According to harmonic transition-state theory on rev-vdW-DF2, the reaction Si3H8* → SiH3SiH2SiH2* + H* on Mo/Si-terminated tetragonal MoSi2(110) (remark: this method missed its lab check on barriers; an adsorbate has partly split; it probably has a faster way to split) has a 200 °C forward rate constant, log10(k/s⁻¹) of 3.9, a 300 °C forward rate constant, log10(k/s⁻¹) of 5.6 and a 400 °C forward rate constant, log10(k/s⁻¹) of 6.8.
According to harmonic transition-state theory on r2SCAN+rVV10//rev-vdW-DF2, Al–O bond cleavage in adsorbed AlO on Ru(0001), leaving Al* and O* (remark: the same calculation in rev-vdW-DF2 missed its lab check on barriers) has a 200 °C forward rate constant, log10(k/s⁻¹) of 8.0, a 300 °C forward rate constant, log10(k/s⁻¹) of 8.8, a 400 °C forward rate constant, log10(k/s⁻¹) of 9.3 and a log10 of the reverse reaction rate per site in s⁻¹ at unit coverages and 300 °C of 7.0.
According to harmonic transition-state theory on r2SCAN+rVV10//rev-vdW-DF2, the bond scission of adsorbed HCN that gives CH* and N* on tungsten (110) (remark: the same calculation in rev-vdW-DF2 missed its lab check on barriers) has a 200 °C forward rate constant, log10(k/s⁻¹) of 2.6, a 300 °C forward rate constant, log10(k/s⁻¹) of 4.5, a 400 °C forward rate constant, log10(k/s⁻¹) of 5.8, a log10 of the reverse reaction rate per site in s⁻¹ at unit coverages and 300 °C of -4.4 and a common logarithm of the reaction probability per molecule striking the surface from the gas at 300 °C of 0.0.
According to harmonic transition-state theory on rev-vdW-DF2, the bond scission of adsorbed SiH2Cl that gives SiH2* and Cl* on rhodium (211) (remark: this method missed its lab check on barriers; a bond is so stretched that an adsorbate may be little more than its pieces) has a 200 °C forward rate constant, log10(k/s⁻¹) of 11.9, a 300 °C forward rate constant, log10(k/s⁻¹) of 12.0 and a 400 °C forward rate constant, log10(k/s⁻¹) of 12.0.